Computed values

CuS2 in Pnnm (r2SCAN structure, axes c < a < b) was studied in PBEsol + Boltzmann transport with a constant relaxation time (remark: the same calculation in r2SCAN missed its lab check on Hall coefficients for a constant mean free path), where its low-field ordinary Hall constant at 295 K for a field applied along the a direction (positive if hole-like) equals 1.69 ×10⁻¹⁰ m³/C, its ordinary low-field Hall coefficient RH for B ∥ b at 295 K (negative for electrons) equals 2.02 ×10⁻¹⁰ m³/C, its initial slope dρ_H/dB of the ordinary Hall resistivity at 295 K for B ∥ c (negative if electron-like) equals 2.91 ×10⁻¹⁰ m³/C and its orientation-averaged normal Hall coefficient at 295 K (low field, negative for n-type conduction) equals 2.21 ×10⁻¹⁰ m³/C.